NO adsorbed on bare TiN(111), ending in Ti, coverage 1.08 per nm², intact / r²SCAN+rVV10 (remark: the slab's magnetism is unchecked; the slab's magnetism is probably much exaggerated) / d_min(O_ads-Ti_surf): 2.10 Å / d_min(N_ads-Ti_surf): 1.92 Å / largest change in N-O bond length on adsorption: 0.256 Å
cubic RuAl (Pm3̄m), vanadium incorporated on the Ru sublattice / r2SCAN (remark: not checked against measurements) / formation energy relative to the most stable V site in the extreme Ru-rich limit, where a native defect has zero formation energy: 2.70 eV / formation energy relative to the most stable V site in the extreme Al-rich limit, where a native defect has zero formation energy: 0.80 eV / formation energy relative to the most stable V site, at the midpoint of the chemical potential range: 1.75 eV
β-Si3N4(0001) with 6.0 NH2 and 6.0 NH per nm², etch step (*N)2(*NH)Si(OCH3) + HF(g) + H2O(g) → (*N)2SiF(OCH3)···*NH2 + H2O(g) (HF adding across the Si-N back bond (to *NH), with H2O as the proton's relay), 1.50 nm² cell / transition-state theory on r²SCAN+rVV10 (remark: this method missed its lab check on barriers; the products lie above the transition state) / decadic logarithm of the barrier-crossing rate constant in s⁻¹ from the adsorbed state at 25 °C: -7.1 / decadic logarithm of the barrier-crossing rate constant in s⁻¹ from the adsorbed state at 250 °C: 1.1 / decadic logarithm of the barrier-crossing rate constant in s⁻¹ from the adsorbed state at 600 °C: 5.5
Cl transfer from Al(Me-amd)Cl* to the Al/Rh-terminated RhAl(110) surface to give Al(Me-amd)* and Cl*, Me-amd: N,N'-dimethylacetamidinate / rev-vdW-DF2 (remark: this method puts whole depositions too far uphill) / surface reaction energy ΔE, each adsorbate in its own cell: 0.07 eV
hexagonal Zr₅ZnSn₃ (P6₃/mcm), crystal structure from r2SCAN / PBEsol + Boltzmann transport with a constant mean free path (remark: not checked against measurements) / three-axis average of the transverse orbital MR at a field-mean free path product of 100 T nm: 3.1 % / three-axis average of the transverse orbital MR at a field-mean free path product of 1000 T nm: 71 % / orbital Δρ_∥/ρ_0 averaged over three axes at Bℓ = 100 T·nm: 1.8 % / orbital Δρ_∥/ρ_0 averaged over three axes at Bℓ = 1000 T·nm: 31 %
gaseous GaMe2(NH2), name: amidodimethylgallium / binary-encounter-Bethe (BEB) theory on Hartree-Fock orbitals with an ωB97M-V threshold (remark: not checked against measurements) / maximum total EI cross section: 11.6 Å² / incident electron energy at maximum ionization cross section: 76 eV
amorphous InGaZnO₄ quenched at 270 K/ps, Ga atom (bonded to 4 O; 3.24 Å from the defect) at an O vacancy holding two H (charge +2; as one H on metal and a hydroxyl; the missing O was bonded to 2 In and 2 Ga; nearest metals Ga at 1.8 Å, In at 2.0 Å, Ga at 2.4 Å, In at 2.6 Å and In at 3.7 Å) / HSE06 on r²SCAN geometries (remark: such values missed their lab check; a learned potential made the glass) / ⁷¹Ga quadrupolar coupling constant C_Q: -11.8 MHz
gaseous InMe2(OAc)⁺, doublet, cation of: (acetato)dimethylindium / ωB97X-D3(BJ) / maximum Hirshfeld spin population on a single CH3 ligand: 0.75 / Hirshfeld spin population on the acetato ligand: 0.02
a-SiO₂ slab with 4.1 surface OH per nm², reaction O-H* + WF6 → O-WF5* + HF at a full inhibitor layer of acetic acid (bound by AcOH + OH* → C2H3O2* + H2O; 3.4 per nm²), at a gas pressure of 10 Pa, in a 1.45 nm² simulation cell / transition-state theory on ωB97M-V//r²SCAN+rVV10 (remark: not checked against measurements; one patch of a glass that a learned potential made; the slab has a lower form; with estimated vibrations) / lg(k/s⁻¹) for the reaction starting from the adsorbed state, 400 °C: -3.4
Zn-Sn co-doped wurtzite GaN with 12.5% Zn and 12.5% Sn on the cation sites, σ = 0, single SQS configuration, Ga₃₆Zn₆Sn₆N₄₈ / HSE06 (remark: this method missed its lab check) / theoretical VBM–CBM gap (counting any defect levels): 1.79 eV
Au adatom on Al(111) / RPBE (remark: the same calculation in r2SCAN+rVV10 missed its lab check on metal adatoms) / adsorption energy relative to the free atom (negative = bound): -2.879 eV
dipolar dissociation (DD) channel e⁻ + CrF₂ → F⁻ + [CrF]⁺ + e⁻ (gas phase) / r²SCAN-D4//ωB97X-D3(BJ) (remark: not checked against measurements) / thermochemical onset at 0 K: 10.17 eV